Simulation summary

Task: estimate the transition-state theory on r²SCAN+rVV10 result for Mo(CO)6 adsorbed on a full inhibitor layer of butanoic acid (bound by nPrCOOH + OH* → C4H7O2* + H2O; 3.4 per nm²), less one molecule per cell, on a-SiO$_{2}$ (4.1 OH/nm²) (1.45 nm² cell) (remark: not checked against measurements; one patch of a glass that a learned potential made; the slab has a lower form; with estimated vibrations).
Answer: activation energy of non-dissociative desorption at 250 °C (Arrhenius) 0.59 eV, log10 of the frequency factor for molecular desorption in s⁻¹ at 250 °C 16.4, decadic logarithm of the molecular desorption rate constant in s⁻¹ at 150 °C 9.3, decadic logarithm of the molecular desorption rate constant in s⁻¹ at 250 °C 10.7 and decadic logarithm of the molecular desorption rate constant in s⁻¹ at 350 °C 11.6